Simulation summary

compound  symmetry  case  theory  remark  result
SrCaZn2Cl8  I-4  +3.6% shear deformation between [001] and [110]  r2SCAN  -  nearest-neighbor distance averaged over all atoms 2.387 Å; shortest Ca–neighbor distance in the first coordination shell 2.842 Å; largest Ca–ligand distance in the first coordination shell 3.065 Å
ordered GaP0.25Sb0.75  Cm  biaxially strained by -2.4% in the (001) plane  CHGNet 0.3.0 (machine-learned potential)  -  lowest optical phonon frequency at Γ (imaginary shown as negative) 29.23 1/cm
AlSbAs2  Cm  -  PBEsol  -  formation enthalpy -0.09 eV atom⁻¹
Be2CdZn2S5  R3m  at a pressure of 4 GPa  Hartree-Fock  -  computed electronic band gap 9.46 eV
NaCd2InSe2S2  Fmm2  -  PET-MAD-S 1.6 (machine-learned potential)  -  formation enthalpy -0.91 eV atom⁻¹
Rb2AgBi  Cmcm  -  PET-OMat-S (machine-learned potential)  -  bulk modulus B0 12 GPa
ScMo5  C2/m  biaxially strained by +0.75% in the (001) plane  r2SCAN  -  lattice parameter a 10.23 Å; lattice parameter b 3.202 Å; lattice parameter c 6.344 Å; crystallographic density Dx 8.859 g cm⁻³; nearest-neighbor distance averaged over all atoms 2.713 Å; shortest Mo–neighbor distance in the first coordination shell 2.628 Å
ordered Sn0.5Ge0.25Si0.25  P-4m2  -  MACE-MPA-0 (machine-learned potential)  without LO-TO splitting  ω_max(Γ) 295 1/cm
K2ScO6Cl  Fm-3m  -  r2SCAN  -  conduction-band effective mass 0.68 mₑ
ordered AlAs0.8Sb0.2  Imm2  -  r2SCAN  doubtful: two programs disagree under PBEsol  V/N 24.1 Å³ per atom
MgCdGe2P3As  P1  +4.5% uniaxial strain along [010], other dimensions held  PBEsol  -  computed electronic band gap 0.71 eV
Ti2FeIr2PdAl2  P-4m2  biaxially strained by +2% in the (001) plane  HSE12s  doubtful  V/N 14.3 Å³ per atom